Compound  Symmetry  System  Theory  Remark  Result
SnAlV6  No. 200  Ge_Al, 1/4 substitution  r²SCAN  doubtful: the cells may be in different spin or electronic states, so their differences needn't come from the stated change  average DOS within approximately ±0.4 eV of the Fermi level 1.129 states/eV per atom
NiVSrAs2  No. 119  Vac_V^{0}, 25-atom supercell  AM05  -  average DOS within approximately ±0.4 eV of the Fermi level 0.612 states/eV per atom; DOS spin polarization near E_F 2.16 %; net spin magnetisation per cell 0.279 μ_B; max. atomic spin moment m_s 0.117 μ_B